DFT results

compound & symmetry & theory & remark & energy of formation [eV/atom] \\
\hline
ZrNb2CN2 & Imm2 & r2SCAN+rVV10 & - & -1.30 \\
monoclinic CoNb$_{2}$Pd$_{3}$ & C2 & PET-OMat-S (machine-learned potential) & - & -0.26 \\
trigonal CdCl$_{6}$InRb & P312 & GGA-PBEsol & - & -1.39 \\
cubic AgSnY & F$\bar{4}$3m & DFT-LDA & doubtful: it includes the strain energy of another functional's geometry & -0.63 \\
AuInS4 & C2/m & GGA-PBEsol & - & -0.14 \\
cubic HfIrMgRh & F$\bar{4}$3m & DFT-LDA & - & -0.86 \\
tetragonal GeHgK$_{2}$Se$_{4}$ & I$\bar{4}$2m & r2SCAN+SOC & - & -0.84 \\
orthorhombic CoIrLaTi$_{2}$ & Cmcm & BLYP & doubtful: it includes the strain energy of another functional's geometry & -0.66 \\